Computed values

With DD-RSH-CAM, with the vacuum from r2SCAN+rVV10, we obtain for the (0001) facet of berndtite (tin disulfide) (P-3m1) an electron affinity (EA) from the DD-RSH-CAM hybrid functional of 4.81 eV and an ionisation energy of the most stable surface (DD-RSH-CAM) of 7.31 eV. In the lab, SnS2 (P-3m1) shows an electron affinity of 4.16 eV (single crystal, 300 K, slight surface contamination, possible band bending, XPS and IPES) and an ionisation energy of 6.44 eV (single crystal, 300 K, slight surface contamination, possible band bending, XPS).

Calculations on the (110) surface of zinc-blende BeS (F-43m) with DD-RSH-CAM, with the vacuum from r2SCAN yield an electron affinity (EA) from the DD-RSH-CAM hybrid functional of 2.75 eV and an ionisation energy of the most stable surface (DD-RSH-CAM) of 7.43 eV.